HSE06+D3(BJ) gives orthorhombic SiCP2 [Pmn2_1] (remark: doubtful: it includes the strain energy of another functional's geometry) a heat of formation of 0.38 eV/atom.
HISS gives orthorhombic Zr3Co3Zn2Hg [Amm2] (under biaxial strain of -3% in the (001) plane) a theoretical bandgap energy of 0.00 eV.
rev-vdW-DF2 gives tetragonal Ca2Li2STeF2 [P4mm] a bulk modulus of 51 GPa.
PBEsol predicts that monoclinic Co4NiPt4Cu [Cm] has an average volume per atom of 12.6 A^3/atom.
PBEsol gives trigonal ZnBAsO5 [P3_121] an electron effective mass of 0.33 m0.
LDA predicts that GeBr2 [P63mc] has a mh* (harmonic average over directions) of 1.575 m0.
MACE-MPA-0 (machine-learned potential) gives tetragonal BaYRe4P4 [P4/mmm] (P = 3 GPa) a polycrystalline shear modulus in the Voigt-Reuss-Hill approximation of 43.51 GPa, a polycrystalline Young's modulus (Hill) of 115.9 GPa, an elastic stiffness constant C11 of 187.7 GPa, an elastic stiffness constant C12 of 81.62 GPa, an elastic stiffness constant C13 of 94.61 GPa and an elastic stiffness constant C33 of 128.7 GPa.
LAK predicts that tetragonal YCoFeGe2 [I-4m2] (remark: doubtful: it includes the strain energy of another functional's geometry) has a heat of formation of -0.23 eV/atom.